Computed values

Task: estimate the vdW-DF-cx result for a tellurium substitutional on selenium (TeSe) in rhombohedral Y₂PdSe (space group R3̄m) (1 out of 7).
Answer: electronic DOS in a window of about ±0.4 eV centered on the Fermi energy 0.641 states/eV per atom

Q: What does r2SCAN+rVV10 give for a sulfur substitutional on tellurium (STe) (site 1 of 3) in monoclinic Hf₅Te₈ (space group C2/m) (1 out of 16)?
A: The electronic DOS in a window of about ±0.4 eV centered on the Fermi energy is 0.440 states/eV per atom.

Task: estimate the HSEsol result for tetragonal IrCu₂Al₃ (space group P4/mmm).
Answer: electronic DOS in a window of about ±0.4 eV centered on the Fermi energy 0.259 states/eV per atom

Task: estimate the LAK result for a neutral platinum-site vacancy (VPt) in orthorhombic Pt₂B (space group Fddd) (24-atom supercell).
Answer: electronic DOS in a window of about ±0.4 eV centered on the Fermi energy 0.265 states/eV per atom

Task: estimate the r2SCAN meta-GGA result for a tantalum substitutional on tungsten (TaW) in orthorhombic Nb₂WTiSi₄ (space group Pmm2) (1 out of 4).
Answer: electronic DOS in a window of about ±0.4 eV centered on the Fermi energy 0.462 states/eV per atom

Task: estimate the r2SCAN meta-GGA result for N substituting for C in La6In2CO (space group Fm-3m) (1 in 4).
Answer: electronic DOS in a window of about ±0.4 eV centered on the Fermi energy 0.514 states/eV per atom

Task: estimate the DFT (PBEsol) result for a phosphorus substitutional on nitrogen (PN) in orthorhombic Ti₃FeN (space group Cmcm) (1 out of 6).
Answer: electronic DOS in a window of about ±0.4 eV centered on the Fermi energy 0.727 states/eV per atom

Task: estimate the r2SCAN+SOC result for Pb substituting for Si in VSi2 (space group I4/mmm) (1 in 18).
Answer: electronic DOS in a window of about ±0.4 eV centered on the Fermi energy 0.420 states/eV per atom

Task: estimate the r2SCAN meta-GGA result for a neutral V vacancy in NbVFe2 (space group P4/mmm) (32-atom cell) (remark: doubtful).
Answer: electronic DOS in a window of about ±0.4 eV centered on the Fermi energy 0.845 states/eV per atom, spin polarization P close to the Fermi level 10.69 %, total magnetization of the cell 21.7 μ_B and maximum atom-resolved spin moment 2.583 μ_B

Task: estimate the WC result for a neutral lanthanum interstitial (Laᵢ) in orthorhombic LaHfCo₁₀ (space group Pmmm) (24-atom supercell).
Answer: electronic DOS in a window of about ±0.4 eV centered on the Fermi energy 1.365 states/eV per atom, spin polarization P close to the Fermi level -59.59 %, total magnetization of the cell 23.81 μ_B and maximum atom-resolved spin moment 1.485 μ_B

Q: What does HISS give for a neutral rhodium antisite on the tellurium site (RhTe) (site 1 of 2) in monoclinic La₄RhPtTe₂ (space group P2/m) (32-atom supercell)?
A: The electronic DOS in a window of about ±0.4 eV centered on the Fermi energy is 0.490 states/eV per atom.

Task: estimate the HSE06 hybrid DFT result for a neutral carbon interstitial (Cᵢ) in monoclinic RuCu₅ (space group C2/m) (30-atom supercell).
Answer: electronic DOS in a window of about ±0.4 eV centered on the Fermi energy 0.290 states/eV per atom

Q: What does DFT (PBEsol) give for a neutral Fe-on-Ni antisite (site 4 of 5) in MoFeNi14 (space group P4/mmm) (32-atom cell)?
A: The electronic DOS in a window of about ±0.4 eV centered on the Fermi energy is 1.378 states/eV per atom, the spin polarization P close to the Fermi level is -33.47 %, the total magnetization of the cell is 17.69 μ_B and the maximum atom-resolved spin moment is 2.808 μ_B.

Q: What does r2SCAN meta-GGA give for Sc6Pd2Ga3Sn (space group I4mm)?
A: The electronic DOS in a window of about ±0.4 eV centered on the Fermi energy is 0.642 states/eV per atom and the mixing enthalpy with respect to P4/mmm Sc₃PdGa₂ and P4/mmm Sc₃PdSn₂ is 19.77 meV atom⁻¹.

Q: What does vdW-DF3-opt2 give for a germanium substitutional on gallium (GeGa) in hexagonal Ti₆Ga₂P (space group P6̄2m) (1 out of 6)?
A: The electronic DOS in a window of about ±0.4 eV centered on the Fermi energy is 0.899 states/eV per atom.

Task: estimate the MS-PBEl result for tetragonal MgSc₂InN (space group P4/mmm).
Answer: electronic DOS in a window of about ±0.4 eV centered on the Fermi energy 0.211 states/eV per atom

Task: estimate the rVV10 result for Cl substituting for Se (site 4 of 4) in Pt3TeSSe4 (space group P3m1) (1 in 16).
Answer: electronic DOS in a window of about ±0.4 eV centered on the Fermi energy 0.339 states/eV per atom

Q: What does WC give for tetragonal Mg₂Zn₂S₃Se (space group P4/mmm)?
A: The electronic DOS in a window of about ±0.4 eV centered on the Fermi energy is 0.175 states/eV per atom.

Q: What does DFT-LDA give for a neutral vanadium-site vacancy (v_{V}) in hexagonal Zr₃V₂Ge₃ (space group P6₃/mcm) (32-atom supercell)?
A: The electronic DOS in a window of about ±0.4 eV centered on the Fermi energy is 0.661 states/eV per atom.

Q: What does r2SCAN meta-GGA give for a tantalum substitutional on molybdenum (TaMo) in monoclinic ZrMo₂B₄ (space group C2/m) (1 out of 10)?
A: The electronic DOS in a window of about ±0.4 eV centered on the Fermi energy is 0.328 states/eV per atom.

Task: estimate the DFT (PBEsol) result for an oxygen substitutional on nitrogen (ON) (site 1 of 4) in rhombohedral Hf₂Ti₅N₇ (space group R3̄m) (x_O = 3.57%).
Answer: electronic DOS in a window of about ±0.4 eV centered on the Fermi energy 0.376 states/eV per atom

Q: What does DFT-LDA give for a neutral nickel-site vacancy (VNi) in monoclinic MoNiB₂ (space group P2₁/m) (32-atom supercell)?
A: The electronic DOS in a window of about ±0.4 eV centered on the Fermi energy is 0.319 states/eV per atom.

Q: What does r2SCAN+D3(BJ) give for hexagonal BaMo₃Te₃ (space group P6₃/m)?
A: The electronic DOS in a window of about ±0.4 eV centered on the Fermi energy is 0.501 states/eV per atom.

Q: What does OFR2 give for monoclinic MoReS₄ (space group Pc)?
A: The electronic DOS in a window of about ±0.4 eV centered on the Fermi energy is 0.486 states/eV per atom.